## Co2PBr [P-6m2], -1.5% biaxial strain in the (0001) plane
PBEsol results
lowest zone-center optical phonon frequency (negative if imaginary): 53.32 cm-1

## ordered In0.5Ga0.5Se [R3m, no. 160]
SevenNet-l3i5+D3(BJ) (machine-learned potential) results
lowest zone-center optical phonon frequency (negative if imaginary): 33.70 cm-1

## cubic barium zirconate, under 3 GPa pressure
PBE results
lowest zone-center optical phonon frequency (negative if imaginary): 93.80 cm-1
mean electronic dielectric constant ε∞: 4.866
n_avg (long-wavelength limit, mean over directions): 2.206
birefringence Δn (ne − no): 0.000
experimental value: BaZrO3 (Pm-3m) at ambient pressure: electronic permittivity = 4

## Zr4LiAlC2 [P-6m2, no. 187]
PET-OMat-S (machine-learned potential) results
lowest zone-center optical phonon frequency (negative if imaginary): 45.04 cm-1

## Pb5C4Ge [Imm2, no. 44]
PET-MAD-S 1.6 (machine-learned potential) results
lowest zone-center optical phonon frequency (negative if imaginary): 43.04 cm-1

## cassiterite (tin dioxide)
PBEsol results
lowest zone-center optical phonon frequency (negative if imaginary): 103.6 cm-1

## CoPdNiSi6 [P3m1]
MACE-MPA-0 (machine-learned potential) results
lowest zone-center optical phonon frequency (negative if imaginary): 50.75 cm-1

## vanadium digermanide (VGe2) [I4/mmm, no. 139], under 3 GPa pressure
PET-OMAD-S (machine-learned potential) results
lowest zone-center optical phonon frequency (negative if imaginary): 177.8 cm-1

## zinc-blende ZnS, +2% uniaxial strain parallel to [111]
PBEsol results
lowest zone-center optical phonon frequency (negative if imaginary): 270.6 cm-1

## Cs2CuBiCl6 [P4/mmm, no. 123]
MACE-MPA-0 (machine-learned potential) results
lowest zone-center optical phonon frequency (negative if imaginary): -98.65 cm-1

## ordered Mg0.25Zn0.75Se [Cm, no. 8]
SevenNet-l3i5+D3(BJ) (machine-learned potential) results
lowest zone-center optical phonon frequency (negative if imaginary): 44.29 cm-1

## chalcopyrite silver indium sulfide
MACE-MPA-0+D3(BJ) (machine-learned potential) results
lowest zone-center optical phonon frequency (negative if imaginary): 32.65 cm-1

## LaAgNi [P-6m2, no. 187]
vdW-DF results
lowest zone-center optical phonon frequency (negative if imaginary): 57.61 cm-1

## potassium hexachloroniobate(V) (KNbCl6) [F-43m, no. 216], +0.8% (001) biaxial strain
SevenNet-l3i5+D3(BJ) (machine-learned potential) results
lowest zone-center optical phonon frequency (negative if imaginary): -28.41 cm-1

## SiGe [P-6m2], -1.5% biaxial strain in the (10-10) plane, other dimensions held
Tersoff (force field) results
lowest zone-center optical phonon frequency (negative if imaginary): 123.5 cm-1

## Si6Ge5Sn [Cm, no. 8]
PET-OMAD-S (machine-learned potential) results
lowest zone-center optical phonon frequency (negative if imaginary): 47.66 cm-1